| compound | space group | system | lab value | theory | remark | electron affinity χ [eV] |
|---|---|---|---|---|---|---|
| PbCl2-type YbH₂(100) slab | - | slab thickness = 11.3 Å | - | r2SCAN+rVV10 | 4f levels left out | 2.26 |
| InAlP₂(100) slab | Pmn2₁, no. 31 | slab thickness = 6.0 Å | - | r²SCAN | - | 4.27 |
| Al₅PAs₄(100) slab | Imm2, no. 44 | slab thickness = 6.0 Å | - | HSE06+D3(BJ) | - | 4.99 |
| half-Heusler YPtSb(110) slab | - | slab thickness = 4.6 Å | - | HSE06 | - | 3.06 |
| AlSb | F-43m | (110) surface, 11.0 Å film | electron affinity 3.6 eV (single crystal, (110) face, 300 K) | r²SCAN | - | 4.26 |
| Li₅Cl₃Br₂(112̄0) slab | R3̄m, no. 166 | slab thickness = 3.6 Å | - | LDA | - | 2.16 |
| WMoO₆ | Pm, no. 6 | freestanding sheet, thickness of 2 layers | - | rev-vdW-DF2 | doubtful | 8.37 |
| clinoenstatite-type MgGeO₃(001) slab | - | slab thickness = 7.6 Å | - | GGA-PBEsol | - | 4.70 |
| Hg₂ZnTe₃(010) slab | Imm2, no. 44 | slab thickness = 13.8 Å | - | GGA-PBE | - | 4.46 |
| MoS₂ | - | freestanding sheet | - | revPBE | - | 4.05 |
| Rb₂PtC₂(112̄0) slab | P3̄m1, no. 164 | slab thickness = 11.0 Å | - | GGA-PBE | - | 1.34 |
| alpha-cristobalite-like CO2 | P41212 | (001) surface, 4.2 Å film | - | r²SCAN | - | 3.69 |
| ZnAlGaP2I2 | - | sheet | - | PBE+D3(BJ) | doubtful | 3.56 |
| InGa3As4 | Cm | (010) surface, 6.2 Å film | - | GGA-PBEsol | - | 4.31 |
| α-Ga₂O₃(0001) slab | R3̄c, no. 167 | slab thickness = 6.7 Å | Ga2O3 (β): electron affinity 4 eV (bulk) | GGA-PBEsol | - | 4.09 |
| GaAlO₃(112̄0) slab | R3c, no. 161 | slab thickness = 9.7 Å | - | LDA | - | 4.99 |